Calculated properties

formula	functional	result
C2/c Ta2O5(100) on R-3m Ba3P2O8(0001)	r2SCAN+rVV10	work of separation 0.419 J/m²; shortest distance across 2.95 Å; interface dipole 0.284 eV
Pa-3 PdSb2(110) on Pnma TiSi(001)	r2SCAN+rVV10	work of separation 2.07 J/m²; shortest distance across 2.32 Å; contact potential 0.528 eV